First-principles data

NiPt3W, (010)-oriented film, about 14 Å thick (on the ordered crystal's own axes), with Au for the outermost Pt / HSE / density of states within about 0.2 eV of the Fermi level: 0.560 states/eV per atom
NiCoTa [I4mm, No. 107] / EAM (force field) (remark: doubtful: it relaxed to a cell whose proportions differ from the given one's by over 8%) / lowest optical phonon at the zone centre (negative if imaginary): 172.1 cm⁻¹
Pd2NiAu [P4/mmm], (110) surface, 7.9 Å film / r²SCAN / work function: 5.0 eV
CsTaSBr4 [C2], (100) surface, 5.6 Å film / vdW-DF-cx / calculated smallest direct gap: 2.169 eV
SnPd2Pt2, (100)-oriented film, about 9 Å thick ({100} on the underlying tetragonal axes), with Ni for the outermost Pd / GGA-PBEsol / mean distance to the nearest neighbour: 2.613 Å / height between the outermost atoms: 7.821 Å / distance from a replaced site to the nearest atom of the rest of the film: 2.464 Å
ScAlO3 perovskite [Pnma], Li substituting for Al, 1 in 8 / r2SCAN+rVV10 (remark: doubtful: the moment doesn't fit the electron count, so bands are partly filled on this k-mesh) / net spin moment of the cell: 1.891 μB / largest spin moment on one atom: 0.238 μB
AuRuNb6 [Pm-3, No. 200], neutral gold-on-ruthenium antisite defect (Au_{Ru}), 32-atom cell, from the pure elements / PET-OMat-S (machine-learned potential) / formation energy: 0.1 eV
Pd2MgSr(11-20) surface [R-3m, No. 166], 6.8 Å film / N12 / surface energy: 0.9 J/m²
Zn2Se3O [Pn-3m] / mBEEF / volume: 18 Å³ per atom
RhV7 [Im-3m, No. 229], neutral vanadium vacancy defect (Va_{V}) (next to 2 Rh and 6 V), 32-atom cell / LDA / density of states within about 0.4 eV of the Fermi level: 1.279 states/eV per atom
BiZrHfSb [P-3m1, No. 164] / r²SCAN / formation energy: -0.5 eV per atom
Ni12Zr2Si7 [P-3, No. 147], silicon-site arsenic (As_{Si}) (6-fold site), 1 in 14 / GGA-PBEsol / substitution energy: 0.5 eV
CuRu4Nb3 [I4/mmm, No. 139], neutral copper-on-niobium antisite defect (Cu_{Nb}) (14-fold site), 32-atom cell / r²SCAN / density of states within about 0.4 eV of the Fermi level: 0.428 states/eV per atom
SrMg6Al2 [P4/mmm], Ca substituting for Sr, 1 in 4 / rev-vdW-DF2 (remark: doubtful: it includes the strain energy of another functional's geometry) / substitution energy: 0.2 eV
scandium monoxide [P63/mmc, No. 194], oxygen-site nitrogen (N_{O}), 1 in 18 / r²SCAN / density of states within about 0.4 eV of the Fermi level: 0.307 states/eV per atom
RhLiRb2Br6(11-20) surface [P-3m1, No. 164], 7.3 Å film / SevenNet-l3i5+D3(BJ) (machine-learned potential) / surface energy: 0.2 J/m²
manganese(II) hexafluorotitanate(0 0 1) surface [Fm-3m, No. 225], 7.9 Å film / HSE / largest spin moment on one atom: 4.385 μB
Sn3Zn6Ba2 [P31m, No. 157], neutral zinc vacancy defect (v_{Zn}) (7-fold site), 33-atom cell, from the pure elements / GGA-PBEsol / formation energy: 0.9 eV
In6KCs3 [I-4m2, No. 119] / GGA-PBEsol (remark: doubtful: the cell and its end members may not have kept one structure) / energy of mixing from Cs2In3 and K2In3 in the I4/mmm structure: 4.540 meV/atom
C15 Co2Nb, cobalt-site beryllium (Be_{Co}), 1 in 16 / HSE / density of states within about 0.4 eV of the Fermi level: 0.776 states/eV per atom
Hg3Cd5Te8 [P-4, No. 81] / Stillinger-Weber (force field) / shear modulus (Hill average): 17.73 GPa / Young's modulus (Hill average): 46.70 GPa / elastic constant C11: 60.61 GPa / elastic constant C12: 33.47 GPa / elastic constant C13: 33.39 GPa / elastic constant C33: 60.73 GPa
TlKCl2(11-20) surface [R3m, No. 160], 8.7 Å film / HSE / surface energy: 0.2 J/m²
ScLuB2O6 [R-3, No. 148] / r²SCAN / highest zone-centre vibration of the computed cell: 1243 cm⁻¹ / energy of mixing from LuBO3 and ScBO3 in the R-3c structure: -2.126 meV/atom
AlCu4Ti [Cmmm, No. 65] / r²SCAN / lattice constant a: 4.316 Å / lattice constant b: 8.177 Å / lattice constant c: 4.310 Å / density: 7.183 g/cm³ / mean distance to the nearest neighbour: 2.519 Å / mean distance from Cu to its 14 nearest neighbours: 2.716 Å
BaCaAg2Zn2 [P-3m1] / GAM / density of states within about 0.2 eV of the Fermi level: 0.588 states/eV per atom
Pt3Co15Mo3NbTa2 [P1, No. 1] / GGA-PBEsol / volume: 12 Å³ per atom
PdRh2 [I4/mmm, No. 139] / GGA-PBEsol (remark: without LO-TO splitting) / highest zone-center phonon: 226 cm⁻¹
RuCaSrH6 [F-43m, No. 216] / GGA-PBEsol / static dielectric constant: 12
SnCd2Se4 [Fmm2, No. 42] / HSE / lattice constant a: 8.692 Å / lattice constant b: 8.694 Å / lattice constant c: 11.26 Å / density: 5.146 g/cm³ / mean distance to the nearest neighbour: 2.575 Å / mean distance from Se to its 3 nearest neighbours: 2.625 Å
BiCoTlCl6(11-20) surface [P312, No. 149], 6.7 Å film / HISS / electron affinity: 3.4 eV
K2PdNiH6 [P-3m1], (11-20) surface, 11.2 Å film / r²SCAN / work function: 2.3 eV
α-lithium nitridovanadate / M08-SO / calculated widest gap near the Fermi level: 6.089 eV / calculated gap between filled and empty levels: 6.089 eV